Calculated properties

| Crystal | Space group | System | Functional | Remark | Result |
|---|---|---|---|---|---|
| ZrAgGa2 | P4/mmm | at 3 GPa | DFT (PBEsol) | - | density of states within about 0.2 eV of the Fermi energy 0.348 states/eV per atom; ⟨vF⟩ 6.365 10⁵ m/s |
| HfCuPd3Zn | R3m | - | DFT (PBEsol) | - | density of states within about 0.2 eV of the Fermi energy 0.508 states/eV per atom |
| B20 nickel monosilicide | - | - | TM | - | density of states within about 0.2 eV of the Fermi energy 0.330 states/eV per atom |
| AuCd-type MoPt | - | +1% uniaxial strain along [001] | AM05 | - | density of states within about 0.2 eV of the Fermi energy 0.720 states/eV per atom; ⟨vF⟩ 3.776 10⁵ m/s; energy relative to the unstrained structure 1.935 meV/atom; σ (uniaxial, tension positive) 4.344 GPa |
| CoPtNiAl3 | P4mm | - | DFT (PBEsol) | - | density of states within about 0.2 eV of the Fermi energy 0.489 states/eV per atom; G_VRH 74.46 GPa; Young's modulus (Voigt–Reuss–Hill average) 197.6 GPa; single-crystal elastic constant C11 262.3 GPa; single-crystal elastic constant C12 138.0 GPa; single-crystal elastic constant C13 171.0 GPa |
| TaPt2Se4Te2 | C2/m | - | DFT (PBEsol) | - | density of states within about 0.2 eV of the Fermi energy 0.717 states/eV per atom |
| Ti2MoCu | Fm-3m | - | SCAN | - | density of states within about 0.2 eV of the Fermi energy 0.760 states/eV per atom; ⟨vF⟩ 3.708 10⁵ m/s |
| BaAgAl | P4/nmm | on the lattice of BaAgSn | hybrid DFT (HSE06) | - | density of states within about 0.2 eV of the Fermi energy 0.855 states/eV per atom |
| Mn5SbTe2 | I4/mmm | - | rVV10 | - | density of states within about 0.2 eV of the Fermi energy 0.481 states/eV per atom; degree of spin polarisation around EF -53.63 %; G_VRH 32.94 GPa; Young's modulus (Voigt–Reuss–Hill average) 82.67 GPa; single-crystal elastic constant C11 132.1 GPa; single-crystal elastic constant C12 64.91 GPa |
| VNi2Al | Fm-3m | - | r²SCAN+SOC | - | density of states within about 0.2 eV of the Fermi energy 0.821 states/eV per atom |
| LaRu2BGe2 | P4/mmm | - | AM05 | doubtful: the average over energy may be far from the value at the Fermi level itself, and can even change the other way | density of states within about 0.2 eV of the Fermi energy 0.484 states/eV per atom |
| InGeGaTe3 | I4mm | - | DFT (r2SCAN) | doubtful: the average over energy may be far from the value at the Fermi level itself, and can even change the other way | density of states within about 0.2 eV of the Fermi energy 0.338 states/eV per atom |
| ordered Sn0.5Ge0.4Si0.1 | Imm2 | at 6 GPa | DFT (r2SCAN) | - | density of states within about 0.2 eV of the Fermi energy 0.038 states/eV per atom |
| La2AuCu | Fm-3m | - | r²SCAN+SOC | - | density of states within about 0.2 eV of the Fermi energy 0.769 states/eV per atom; ⟨vF⟩ 4.307 10⁵ m/s |
| ScInSb2Te6 | R3m | - | rSCAN | - | density of states within about 0.2 eV of the Fermi energy 0.172 states/eV per atom |
| CdGaF6 | R-3 | - | HSE12s | - | density of states within about 0.2 eV of the Fermi energy 0.935 states/eV per atom |